DFT results

Crystal  Space group  Case  Method  Remark  Result
InP (indium monophosphide)  F-43m, No. 216  in shear on (111) along [11-2], other stresses relaxed  DFT (r2SCAN)  -  change in volume when sheared to 1.4% strain 0.0 %; change in volume when sheared to 3.5% strain -0.1 %; change in volume when sheared to 7% strain -0.2 %; change in volume when sheared to 10.5% strain -0.4 %; change in volume when sheared to 14% strain -0.6 %; change in volume when sheared to 17.5% strain -1.0 %
uncovered amorphous Al₂O₃ surface  -  reaction Al* + 3 HCl(g) + 2 NH3(g) → Al vacancy holding 3 H + AlCl3(NH3)2(g) at a top Al atom (originally bonded to 3 O), 1.11 nm² cell  RPBE//r2SCAN+rVV10  not checked against measurements; one patch of a glass that a learned potential made  energy of the overall reaction per atom removed -3.74 eV
clean Ru(0001)  -  reaction MoO2Cl* → MoO2* + Cl* (further dissociation; following MoO2Cl2 → MoO2Cl* + Cl*; the grafted Mo is bonded to three Ru of the surface), 1.01 nm² cell  transition-state theory on RPBE//r2SCAN+rVV10  not checked against measurements; a higher saddle may lie on the way  lg(k/s⁻¹) at 100 °C 0.5; lg(k/s⁻¹) at 200 °C 2.9; lg(k/s⁻¹) at 300 °C 4.5; lg(k/s⁻¹) at 400 °C 5.6
gas-phase dissociative ionization e⁻ + EtCOMe → CH3CHC(O)CH3⁺ (rearranged) + H + 2 e⁻  -  parent molecule: 2-butanone  ωB97M-V//ωB97X-D3(BJ)  -  thermochemical threshold Eth(0 K) 10.72 eV
2×1-reconstructed Si(001) with unrebonded SB steps, otherwise H-terminated  -  reaction GaCl3(g) → GaCl2* + Cl* (dissociative adsorption) at two neighbouring atoms of a step's edge (bare Si and bare Si), 4.73 nm² cell  r2SCAN+rVV10  the saddle covers only a later part of the step  TS distance between the Ga and Si atoms that become bonded 2.45 angstrom; TS distance between the Cl and Si atoms that become bonded 2.14 angstrom; TS bond length of the Ga–Cl bond that is cleaved 2.85 angstrom; lower bound on ν‡ (imaginary mode, absolute value) 27 cm⁻¹
amorphous TiO2 with 4.1 OH per nm²  -  reaction Ru(acac)3 → Ru(acac)2* + acac* (Ru(acac)3 = tris(acetylacetonato)ruthenium), 1.46 nm² cell  optB88-vdW//r2SCAN+rVV10  r2SCAN+rVV10 missed its lab check on barriers; a lower, reacted state exists; one patch of a glass that a learned potential made  transition-state energy relative to the adsorbed state 1.43 eV
an isolated pair of neutral Pd and Sb atoms  -  lowest electronic state found, relative to the separate atoms  scalar-relativistic LDA  not checked against measurements  interatomic potential at 0.8 Å 644.5 eV; interatomic potential at 0.9 Å 403.8 eV; interatomic potential at 1 Å 259.4 eV; interatomic potential at 1.1 Å 167.9 eV; interatomic potential at 1.2 Å 107.4 eV; interatomic potential at 1.3 Å 67.40 eV
gas-phase dissociative ionization e⁻ + dmap → (CH3)2NCH2C(O)CH3 + H⁺ + 2 e⁻  -  parent molecule: 1-dimethylamino-2-propoxyl radical  CCSD(T)//ωB97X-D3(BJ)  not checked against measurements  thermochemical threshold Eth(0 K) 14.15 eV
MgO (magnesium monoxide)  Fm-3m, No. 225  in shear on (001) along [110], other stresses relaxed  DFT (r2SCAN)  -  shortest Mg–O bond length at peak stress among bonds present in the unstrained crystal 2.05 angstrom; d_max(Mg–O) at peak stress over pairs that are neighbors at zero strain 2.30 angstrom
interstitial H in amorphous InGaZnO4 of low density (5.53 g/cm³)  -  charge -1, as a hydroxyl whose O is bonded to In at 2.20 Å, In at 2.38 Å, In at 2.50 Å, with the next O 1.77 Å from H  DFT (r2SCAN)  a learned potential made the glass; this method's wavenumbers just missed their lab check  harmonic ν(O-H) 3369 cm⁻¹; bond length d(O-H) 0.982 angstrom; Bader net charge on hydrogen 0.60 e
gas-phase ion-pair formation e⁻ + RuCp(CO) → RuCp⁻ + CO⁺ + e⁻  -  -  PBE0-D3(BJ)//ωB97X-D3(BJ)  not checked against measurements; a ground state's spin is unsure  thermochemical threshold Eth(0 K) 15.93 eV
an isolated pair of neutral O and Lu atoms  -  lowest electronic state found, spin-unrestricted  scalar-relativistic MP2  unlike r2SCAN's  number of spin-up minus spin-down electrons with the atoms 0.4 Å apart 1; number of spin-up minus spin-down electrons with the atoms 0.6 Å apart 1